Computed values

At the r2SCAN level, Pd3Mg4As (R-3m, rhombohedral) shows a shear modulus of 19.5 GPa, an E-modulus of 54.4 GPa, a Poisson's coefficient ν of 0.39, a ρ of 6.16 g cm⁻³, a K of 83.4 GPa and a universal anisotropy index A^U of 10.
At the r2SCAN level, NaBa3IrO6 (R-3c) shows a shear modulus of 44.2 GPa, an E-modulus of 115 GPa, a Poisson's coefficient ν of 0.30, a ρ of 6.80 g cm⁻³, a K of 93.4 GPa and a universal anisotropy index A^U of 0.07.
At the r2SCAN level, AlInCu (P4/nmm, tetragonal) shows a shear modulus of 47.7 GPa, an E-modulus of 121 GPa, a Poisson's coefficient ν of 0.27, a ρ of 6.27 g cm⁻³, a K of 86.9 GPa and a universal anisotropy index A^U of 0.07.
According to r2SCAN, Sc2Ba3O7 (I4/mmm, tetragonal) has a shear modulus of 45.8 GPa, an E-modulus of 120 GPa, a Poisson's coefficient ν of 0.31, a ρ of 5.39 g cm⁻³, a K of 107 GPa and a universal anisotropy index A^U of 0.46.
At the r2SCAN level, PtMgNd (P-62m, hexagonal) shows a shear modulus of 24.2 GPa, an E-modulus of 66.2 GPa, a Poisson's coefficient ν of 0.37, a ρ of 8.91 g cm⁻³, a K of 82.7 GPa and a universal anisotropy index A^U of 0.26.
At the r2SCAN level, Ir4La8Ba (C2/m, monoclinic) shows a shear modulus of 10.4 GPa, an E-modulus of 28.2 GPa, a Poisson's coefficient ν of 0.35, a ρ of 7.15 g cm⁻³, a K of 30.5 GPa and a universal anisotropy index A^U of 3.8.
At the r2SCAN level, In4RuY5 (P4/mmm, tetragonal) shows a shear modulus of 21.2 GPa, an E-modulus of 57.7 GPa, a Poisson's coefficient ν of 0.36, a ρ of 6.65 g cm⁻³, a K of 69.0 GPa and a universal anisotropy index A^U of 23.
At the r2SCAN level, Rh2ZrY2 (Immm, orthorhombic) shows a shear modulus of 21.5 GPa, an E-modulus of 60.2 GPa, a Poisson's coefficient ν of 0.40, a ρ of 7.12 g cm⁻³, a K of 98.0 GPa and a universal anisotropy index A^U of 5.8.
According to r²SCAN+rVV10, C10H16Ag2Br4N4 (P21/c) has a shear modulus of 5.5 GPa, an E-modulus of 14.9 GPa, a Poisson's coefficient ν of 0.35, a ρ of 2.77 g cm⁻³, a K of 15.9 GPa and a universal anisotropy index A^U of 0.81.
At the r²SCAN+U level, VCoO4 (Cmcm, orthorhombic) shows a shear modulus of 73.4 GPa, an E-modulus of 183 GPa, a Poisson's coefficient ν of 0.25, a ρ of 4.52 g cm⁻³, a K of 118 GPa and a universal anisotropy index A^U of 0.31.
According to r2SCAN, Cr4LaN4 (I4/m, tetragonal) has a shear modulus of 130 GPa, an E-modulus of 315 GPa, a Poisson's coefficient ν of 0.21, a ρ of 6.64 g cm⁻³, a K of 183 GPa and a universal anisotropy index A^U of 0.05.
At the r²SCAN+rVV10 level, GaLaBa2S5 (P-1, triclinic) shows a shear modulus of 20.7 GPa, an E-modulus of 52.9 GPa, a Poisson's coefficient ν of 0.28, a ρ of 4.33 g cm⁻³, a K of 39.4 GPa and a universal anisotropy index A^U of 0.45.
According to r²SCAN+U, WSb3(PO4)6 (R3) has a shear modulus of 27.0 GPa, an E-modulus of 70.0 GPa, a Poisson's coefficient ν of 0.30, a ρ of 3.86 g cm⁻³, a K of 55.2 GPa and a universal anisotropy index A^U of 1.5.
At the r2SCAN level, AlV3 (Fm-3m, cubic) shows a shear modulus of 80.2 GPa, an E-modulus of 204 GPa, a Poisson's coefficient ν of 0.27, a ρ of 5.25 g cm⁻³, a K of 148 GPa and a universal anisotropy index A^U of 0.54.
At the r2SCAN level, Ir2TiSc (P4/mmm, tetragonal) shows a shear modulus of 91.3 GPa, an E-modulus of 238 GPa, a Poisson's coefficient ν of 0.30, a ρ of 12.5 g cm⁻³, a K of 200 GPa and a universal anisotropy index A^U of 0.23.
At the r²SCAN+rVV10 level, AsI3 (R-3, rhombohedral) shows a shear modulus of 9.0 GPa, an E-modulus of 20.5 GPa, a Poisson's coefficient ν of 0.13, a ρ of 5.01 g cm⁻³, a K of 8.8 GPa and a universal anisotropy index A^U of 0.88. In experiments on AsI3 (R-3), the density is 4.73 g/cm³ (hexagonal, 298 K).
At the r2SCAN level, Ga4NiCo3 (P4/mmm, tetragonal) shows a shear modulus of 81.4 GPa, an E-modulus of 212 GPa, a Poisson's coefficient ν of 0.30, a ρ of 9.08 g cm⁻³, a K of 180 GPa and a universal anisotropy index A^U of 0.89.
At the r2SCAN level, Sc6Si2SbSe3 (C2/m) shows a shear modulus of 50.6 GPa, an E-modulus of 125 GPa, a Poisson's coefficient ν of 0.23, a ρ of 4.41 g cm⁻³, a K of 78.0 GPa and a universal anisotropy index A^U of 0.36.
According to r2SCAN, IrGaCa2O6 (C2/m, monoclinic) has a shear modulus of 65.4 GPa, an E-modulus of 175 GPa, a Poisson's coefficient ν of 0.34, a ρ of 6.46 g cm⁻³, a K of 182 GPa and a universal anisotropy index A^U of 0.48.
According to r2SCAN, Rh3SrSi2 (Imma, orthorhombic) has a shear modulus of 85.9 GPa, an E-modulus of 218 GPa, a Poisson's coefficient ν of 0.27, a ρ of 7.61 g cm⁻³, a K of 156 GPa and a universal anisotropy index A^U of 0.08.
At the r2SCAN level, AlIr5Nb4 (P4/mmm, tetragonal) shows a shear modulus of 121 GPa, an E-modulus of 317 GPa, a Poisson's coefficient ν of 0.31, a ρ of 14.7 g cm⁻³, a K of 272 GPa and a universal anisotropy index A^U of 0.33.
At the r2SCAN level, CaO shows a shear modulus of 82.0 GPa, an E-modulus of 200 GPa, a Poisson's coefficient ν of 0.22, a ρ of 3.38 g cm⁻³, a K of 117 GPa and a universal anisotropy index A^U of 0.01. In experiments on CaO (Fm-3m), the shear modulus is 81 GPa (rock salt, 298 K, Hill average of single-crystal constants, ultrasonic pulse), the Young's modulus is 181 GPa (polycrystal, 273 K), the Poisson's ratio is 0.23, the density is 3.34 g/cm³ (cubic, 298 K) and the bulk modulus is 112 GPa (piston displacement).
At the r²SCAN+rVV10 level, EuLiPSe4 (Ama2, orthorhombic) shows a shear modulus of 17.0 GPa, an E-modulus of 42.8 GPa, a Poisson's coefficient ν of 0.26, a ρ of 4.77 g cm⁻³, a K of 29.0 GPa and a universal anisotropy index A^U of 0.30.
According to r²SCAN+rVV10, RbYbS2 (R-3m) has a shear modulus of 27.9 GPa, an E-modulus of 69.8 GPa, a Poisson's coefficient ν of 0.25, a ρ of 5.09 g cm⁻³, a K of 46.8 GPa and a universal anisotropy index A^U of 0.69.